When Nb2AlC MAX phase in P63/mmc is calculated with r2SCANh, the heat of formation is -0.6 eV/atom.

When rhombohedral Bi2Te3 in R-3m is calculated with DFT (r2SCAN), the length of lattice vector a is 4.417 angstrom and the cell length c is 32.441 angstrom. In experiments on it, a = 4.383, c = 30.487 Å (tellurobismuthite, hexagonal axes).